Simulation summary

HfO2, recoiling O atom, monoclinic baddeleyite structure, axes a < b < c, β = 99°, bonded to 3 Hf, 192-atom cell at 0 K, kicked about 3° off [-100], 59° from pointing at a bonded neighbour, on a line that passes 1.0 Å from the Hf atom 3.4 Å ahead by r2SCAN molecular dynamics → farthest excursion of the struck atom (after a recoil of 11.9 eV) 1.66 Å, farthest excursion of the struck atom (after a recoil of 14.3 eV) 1.78 Å, farthest excursion of the struck atom (after a recoil of 17.2 eV) 1.90 Å, farthest excursion of the struck atom (after a recoil of 20.6 eV) 2.02 Å, farthest excursion of the struck atom (after a recoil of 24.8 eV) 2.14 Å, farthest excursion of the struck atom (after a recoil of 29.7 eV) 2.33 Å
Ga1 In1 O4 Zn1, O knock-on, layered structure with Ga/Zn ordering, lattice parameters b < a < c, bonded to 1 Ga and 3 In, 182-atom cell, 0 K, knock-on direction roughly 3° off [-100], 28° away from the nearest bond direction, path passing 1.1 Å from the In atom 2.0 Å ahead by r2SCAN molecular dynamics → farthest excursion of the struck atom (after a recoil of 11.9 eV) 1.67 Å, farthest excursion of the struck atom (after a recoil of 14.3 eV) 2.11 Å, farthest excursion of the struck atom (after a recoil of 17.2 eV) 3.10 Å, farthest excursion of the struck atom (after a recoil of 24.8 eV) 2.78 Å
GaN [P63mc], recoiling Ga atom, wurtzite structure, bonded to 4 N, 192-atom cell at 0 K, kicked along [0.91 -0.22 -0.69 -1], 48° from pointing at a bonded neighbour, on a line that passes 0.9 Å from the N atom 4.5 Å ahead by r2SCAN molecular dynamics → farthest excursion of the struck atom (after a recoil of 11.9 eV) 1.96 Å, farthest excursion of the struck atom (after a recoil of 14.3 eV) 2.31 Å, farthest excursion of the struck atom (after a recoil of 17.2 eV) 2.65 Å, farthest excursion of the struck atom (after a recoil of 20.6 eV) 2.94 Å, farthest excursion of the struck atom (after a recoil of 24.8 eV) 3.18 Å, farthest excursion of the struck atom (after a recoil of 27.1 eV) 3.29 Å
Sb2 Te3, Te knock-on, tetradymite structure, PKA bonded to 6 Sb, 140-atom supercell at 0 K, r2SCAN+rVV10 lattice constants, recoil direction [-0.35 1 -0.65 0.03], 36° off the nearest bond direction, impact parameter 0.9 Å to the Te atom 4.2 Å ahead by r2SCAN molecular dynamics → farthest excursion of the struck atom (after a recoil of 6.91 eV) 1.75 Å, farthest excursion of the struck atom (after a recoil of 9.95 eV) 2.14 Å, farthest excursion of the struck atom (after a recoil of 10.9 eV) 2.24 Å, farthest excursion of the struck atom (after a recoil of 11.9 eV) 2.32 Å